Simulation summary

| crystal | space group | case | functional | remark | electron effective mass m* [m₀] | measured |
|---|---|---|---|---|---|---|
| tetragonal SnCdO₂ | P4mm, tetragonal | - | mBJ | - | 0.42 | - |
| orthorhombic Pb₂TiSnO₆ | Pmm2, orthorhombic | - | DFT (LDA) | - | 0.58 | - |
| Al2PAs | R3m | - | DFT-PBE | - | 0.33 | - |
| 10H-SiC | P3m1, trigonal | at 5 GPa | GFN1-xTB (tight binding) | - | 0.60 | SiC (phase not stated) at ambient pressure: electron mass 0.6 m_e (mean value) |
| In2GaAlN4 | P3m1 | +1.2% uniaxial strain along [0001] | DFT-PBEsol | - | 0.08 | - |
| rhombohedral ordered Mg₀.₂Zn₀.₈S₀.₆Se₀.₄ | R3m, rhombohedral | -0.8% biaxial strain parallel to (0001) | rSCAN | - | 0.19 | - |
| Li2TaNbO6 | P4/m | - | DFT (LDA) | - | 0.44 | - |
| Sc2GaAl2Sb5 | Cm | Cm order with 50% unlike pairs | DFT-PBEsol | - | 0.70 | - |
| cubic ordered Mg₂Ge₀.₅Si₀.₅O₄ | F4̄3m, cubic | - | DFT (r2SCAN) | - | 0.38 | - |
| orthorhombic Ca₂SnTiO₆ | Pmm2, orthorhombic | - | DFT (LDA) | doubtful | 1.25 | - |
| cubic ordered Mg₀.₅Zn₀.₅Ga₂O₄ | F4̄3m, cubic | - | DFT-PBE | - | 0.26 | - |
| trigonal ordered W₀.₇₅Mo₀.₂₅S₀.₅Se₁.₅ | P3m1, trigonal | +1.2% [112̄0] uniaxial strain | rev-vdW-DF2 | doubtful | 0.55 | - |
| Zr2S3Se | P3m1 | - | DFT (LDA) | - | 0.69 | - |
| tetragonal BaZnAsF | P4/nmm, tetragonal | - | DFT-PBE | doubtful: the gap is so narrow that the bands may be inverted | 0.21 | - |
| Al3P2As | P3m1 | - | PBEsol+D3(BJ) | - | 0.31 | - |
| trigonal ZnSiN₂ | P3m1, trigonal | - | AM05 | - | 0.25 | - |
| tetragonal PbTi₂SnO₆ | P4/mmm, tetragonal | - | DFT-PBE | doubtful | 0.68 | - |
| orthorhombic ordered CsGeCl₂.₅Br₀.₅ | Cmmm, orthorhombic | - | AM05 | - | 0.11 | - |
| O3-NaCoO2 | R-3m | - | DFT-PBEsol | doubtful | 1.08 | - |
| AlB2N3 | Cmc21 | +1.6% biaxial strain in the (010) plane, other dimensions held | DFT (r2SCAN) | - | 0.87 | - |
| monoclinic TiSi₂O₆ | C2, monoclinic | - | GLLB-SC | doubtful | 7.96 | - |
| YGa2AlP4 | Pm | - | DFT (LDA) | - | 0.39 | - |
| trigonal SnPtS₄ | P3m1, trigonal | - | PBE+D3(BJ) | - | 0.55 | - |
| GaAl2N3 | P3m1 | +1.5% biaxial strain in the (10-10) plane | DFT-PBEsol | - | 0.24 | - |
| monoclinic Al₂S₃ | Cc, monoclinic | keeping the Al₂Se₃ lattice | DFT-PBEsol | - | 0.33 | - |
| pyrochlore Cd₂Sb₂O₇ | - | - | DFT-PBEsol | doubtful: the differences between the cells may be largely numerical noise or rounding | 0.18 | - |
| rhombohedral K₂CaC₂O₆ | R3̄m, rhombohedral | (0001)-plane biaxial strain: +3%, cell clamped out of plane | PBEsol+D3 | - | 0.76 | - |
| monoclinic ordered Zr₁.₅Ti₀.₅O₃Se | Pm, monoclinic | - | DFT (r2SCAN) | doubtful | 2.90 | - |
| MgZnIn4O8 | F-43m | - | DFT (r2SCAN) | - | 0.24 | - |
| monoclinic ordered Cd₀.₇₅Zn₀.₂₅S | Pm, monoclinic | -0.5% biaxial strain parallel to (001) | DFT-PBE | - | 0.14 | - |
| Al4PAs3 | Pmm2 | +0.75% biaxial strain in the (001) plane | DFT-PBE | doubtful | 0.30 | - |
| orthorhombic ordered Cd₀.₂₅Zn₀.₇₅Se | Pmm2, orthorhombic | +1.2% biaxial strain parallel to (100) | DFT-PBE | - | 0.08 | - |